Computed values

Crystal	System	Functional	Remark	Result
P in-diffusion at the Al-terminated (110) surface of γ-TiAl	indices of the four-atom cell, 1.5 P atoms/nm², from its most stable site up to 2.15 Å deep to that 2.15 to 5 Å deep	RPBE on rescaled rev-vdW-DF2 geometries	not checked against measurements; a whole plane shifted sideways, so it may depend on the slab's size; not the effective barrier, as the route passes a lower minimum that would trap the atom	energy of the saddle point relative to the starting site (without zero-point energy) 2.19 eV
amorphous In-Ga-Zn-O (In:Ga:Zn = 1:1:4)	O vacancy with one H 3.6 Å away (charge 0; as H on metal; the missing O was bonded to 2 In and 2 Zn; the metals nearest to the vacant site are In at 1.9 Å, In at 2.2 Å, Zn at 2.3 Å, Zn at 2.5 Å and In at 3.5 Å)	DFT-HSE06	not checked against measurements; a learned potential made the glass; it may ionize in a larger cell	energy relative to the mean of the two neighbouring charge states (positive if this form is never stable) 0.93 eV